Q: What does PBE0 give for the Y–H complex (Y_Hf–H_i) in HZO [Pc, no. 7] (compositionally ordered alloy)?
A: The trap level Et − Ev (1+/0) is 0.81 eV and the trap level Et − Ev (0/2-) is 4.41 eV.

Task: estimate the HSE06 result for the (001) surface of SmOCl [P4/nmm] (ending in Cl over Sm, from the bulk band edges) (remark: 4f levels left out).
Answer: electron affinity 2.05 eV

Task: estimate the r²SCAN+rVV10 result for a ZnMgSe2(102) slab [I-42d, no. 122] (top layer ZnMgSe2, then ZnMgSe2).
Answer: surface energy 0.59 J m⁻²

Q: What does r2SCAN give for a neutral missing Co atom (VCo) in Al12CoFe [Amm2, no. 38] (cobalt-rich environment)?
A: The defect formation energy without geometry optimisation is 2.63 eV and the change in total magnetization is 0.0 μB.

Q: What does r²SCAN+rVV10 with HSE06 band edges give for Cd on Zn's site in CdZnTe2 [Cm] (site 2a at 0.49 0 0.49, in the growth that favours it most)?
A: The ΔEf(q = 0) with the Fermi energy at the VBM is 0.03 eV.

Task: estimate the HSE06 result for O-vacancy-assisted migration of O-site F in tin dioxide (rutile, 1+ charge state) (remark: The lowest form has the vacancy as far from the guest as the definition allows, so they may repel, and be kept together only by the definition; In r2SCAN, at the highest saddle, a mostly filled level lies 0.13 eV above the host's conduction edge, so with that method's gap the defect may not hold this charge there; r2SCAN's value in the smaller cell, where this and the later corrections are taken, differs from the larger cell's by 0.21 eV; this method missed its lab check).
Answer: migration energy Em for 3D transport 2.67 eV

Q: What does r2SCAN give for an AuMg3(0001) slab [P-3c1, no. 165] (top layer 3 Mg, then Mg)?
A: The E_vac − EF is 3.36 eV.

Q: What does HSE06 give for migration of the Ar interstitial in indium phosphide (zinc-blende, neutral charge state)?
A: The migration energy Em for 3D transport is 1.03 eV.

Task: estimate the r²SCAN with HSE06 band edges result for Mg-site Yb (YbMg) in beta-NaFeO2-type magnesium silicon nitride (at the chemical potential limit most favorable to the defect).
Answer: ΔEf(q = +2) with the Fermi energy at the VBM -0.85 eV, ΔEf(q = +1) with the Fermi energy at the VBM -1.65 eV, ΔEf(q = 0) with the Fermi energy at the VBM 0.96 eV, ΔEf(q = -1) with the Fermi energy at the VBM 6.79 eV and ΔEf(q = -2) with the Fermi energy at the VBM 12.84 eV

Task: estimate the r²SCAN+rVV10 result for a self-trapped hole (STH) in AgYTe2 [P-421m, no. 113] (remark: no self-trapped carrier was found).
Answer: trapping energy 0.00 eV

Task: estimate the r2SCAN result for a Pd2GdGe2(101) slab [I4/mmm, no. 139] (top layer half a plane of Gd, then Pd).
Answer: outward relaxation of surface Gd atoms relative to the slab center -0.44 Å

Q: What does r²SCAN+rVV10 give for PdPoBr2 [P21/m, no. 11]?
A: The nearest-neighbour bond length d(Pd–Br) is 2.61 Å, the nearest-neighbour bond length d(Pd–Po) is 2.67 Å and the nearest-neighbour bond length d(Po–Br) is 2.98 Å.

Task: estimate the r2SCAN result for Sc at infinite dilution in body-centered cubic niobium (remark: it replaces Nb).
Answer: heat of solution with respect to the pure elemental solute 0.66 eV, enthalpy of solution at saturation 0.66 eV, solute-induced volume change 3.8 Å³ per solute atom and binding energy Eb of the most strongly bound adjacent solute–vacancy pair 0.56 eV

Q: What does r²SCAN with HSE06 band edges give for a missing In atom (VIn) in InMgYS4 [Imma, no. 74] (at the chemical potential limit most favorable to the defect)?
A: The defect formation enthalpy with the Fermi energy at midgap is 1.88 eV.

Q: What does r2SCAN give for a neutral I vacancy in Li4Al3Ge3O12I [P-43n] (I-rich)?
A: The defect formation energy without geometry optimisation is 3.86 eV.

Task: estimate the r2SCAN result for a CuPt2Mn(001) slab [P4/mmm, no. 123] (top layer 2 Pt, then MnCu).
Answer: E_vac − EF 5.50 eV

Q: What does r2SCAN give for a ZnPt2Fe(100) slab [P4/mmm, no. 123] (top layer FeZn, then 2 Pt and, on the other side, top layer 2 Pt, then FeZn)?
A: The avg. surface energy γs is 2.06 J m⁻² and the average tensile surface stress (τ11 + τ22)/2 is 1.2 N/m.

Q: What does r²SCAN+rVV10 with HSE06 band edges give for Se-site N (NSe) in CsTeSe3 [P21/c, no. 14] (Wyckoff position 4e at (0.12, 0.6, 0.47)) (remark: further charges may be stable)?
A: The zero-phonon line (ZPL) for electron capture at q = 0 is 1.08 eV, the relaxation energy for electron capture in charge state 0 is 0.50 eV, the mean energy of the phonons coupled to electron capture by a center of charge 0 is 26 meV, the lower-bound Huang-Rhys factor for capture of an electron by the defect with charge 0 is 19.5, the classical electron capture barrier for charge state 0 is 0.17 eV and the peak emission energy Eem for electron capture at charge 0 (if radiative) is 0.58 eV.

Task: estimate the r2SCAN result for a Sc2Ba3O5F2(100) slab [I4/mmm, no. 139] (top layer Sc2Ba3O5F2, then Sc2Ba3O5F2, from the bulk band edges).
Answer: electron affinity -0.25 eV

Task: estimate the HSE06 result for a missing Ca atom (VCa) in inverse perovskite SnCa3O.
Answer: trap level Et − Ev (0/1-) 0.00 eV, trap depth Ec − Et (0/1-) 0.37 eV, trap level Et − Ev (1-/2-) 0.01 eV and trap depth Ec − Et (1-/2-) 0.35 eV

Q: What does r2SCAN give for the (100) surface of SnF4 [I41/amd] (ending in F over SnF2, from the bulk band edges)?
A: The valence band maximum below the vacuum level is 11.69 eV.

Task: estimate the r²SCAN+rVV10 with HSE06 band edges result for S on F's site in BaSb2F12 [P-1] (site 2i at 0.24 0.4 0.55) (remark: further charges may be stable).
Answer: ZPL (h⁺ capture at q = -1) 5.79 eV, relaxation energy for hole capture in charge state -1 1.55 eV, average vibrational quantum for hole capture by a center of charge -1 40 meV, Huang–Rhys factor (lower bound) for hole capture in the -1 charge state 38.7, classical NMP hole-capture barrier (initial charge state -1) 2.90 eV and PL band maximum ħω_max for radiative capture of a VBM hole in charge state -1 4.24 eV

Task: estimate the r2SCAN result for a random alloy of Ti0.5Zr0.5 [P63/mmc].
Answer: mean atomic volume 20.4 Å^3/atom

Task: estimate the r²SCAN with HSE06 band edges result for a missing S atom (VS) in UBa2Na2O2S4 [P-1, no. 2] (2i, frac. coords. 0.32 0.66 0.82, growth conditions minimizing the defect's E_form) (remark: further charges may be stable).
Answer: ΔEf(q = +2) with the Fermi energy at the VBM -1.20 eV and ΔEf(q = +1) with the Fermi energy at the VBM -0.28 eV

Task: estimate the r²SCAN+rVV10 result for a C11H11NO5Zn(-111) slab [P-1, no. 2] (top layer 3 H, then OH3, from the bulk band edges).
Answer: electron affinity 2.85 eV

Q: What does HSE06 give for the Sc–Ti complex (ScHf–TiHf) in monoclinic hafnium oxide?
A: The binding energy of the complex (positive if bound) for Sc_Hf^{0} + Ti_Hf^{0} → (Sc_Hf–Ti_Hf)^{0} is 0.08 eV, the binding energy of the complex (positive if bound) for Sc_Hf^{1-} + Ti_Hf^{0} → (Sc_Hf–Ti_Hf)^{1-} is 0.11 eV, the binding energy of the complex (positive if bound) for Sc_Hf^{1-} + Ti_Hf^{1-} → (Sc_Hf–Ti_Hf)^{2-} is -0.18 eV and the binding energy of the complex (positive if bound) for Sc_Hf^{1-} + Ti_Hf^{2-} → (Sc_Hf–Ti_Hf)^{3-} is -0.34 eV.

Task: estimate the r²SCAN on a learned potential's paths result for W vacancy migration in W7Ta [Im-3m, no. 229] (path: the easiest).
Answer: migration barrier 2.28 eV

Q: What does r2SCAN give for the (101) surface of Sr2SiO3Cl2 [I4/m] (ending in half a plane of Cl over Sr, OCl, Sr, Cl, O, half a plane of Cl and SrSi)?
A: The outward relaxation of surface Cl atoms relative to the slab center is -0.18 Å.

Task: estimate the r²SCAN with HSE06 band edges result for vanadium-site Si (Si_V) in m-lanthanum vanadate (remark: further charges may be stable).
Answer: number of unpaired electrons in the 0 charge state 1 and number of unpaired electrons in the -1 charge state 0.00

Task: estimate the r²SCAN+rVV10 result for BeTlSbCl6 [P3, no. 143].
Answer: heat of formation -1.29 eV atom⁻¹

Q: What does r2SCAN give for a cubic chromium nitride(111) slab (top layer half a plane of N, then Cr)?
A: The position of filled surface states above the valence band edge is 0.12 eV and the direction-averaged surface stress (tensile positive) is 0.6 N/m.

Task: estimate the r2SCAN result for an IrNbGe(001) slab [Pnma, no. 62] (top layer Nb, then Ge).
Answer: direction-averaged surface stress (tensile positive) 4.7 N/m